{"formula": "Al5AsP4", "sg": "Cmc21", "xc": "r2SCAN+rVV10", "volume [Å³ per atom]": 20.9}